First-principles data

When HfCaO2F2 (space group R3m, no. 160) is calculated with LDA, the formation energy is -3.9 eV/atom.

When B2 ZnCu is calculated with PET-OMat-S (machine-learned potential), the formation energy is -0.1 eV/atom. As measured, it has a formation enthalpy of -23.45 kJ/mol (β′, 298 K).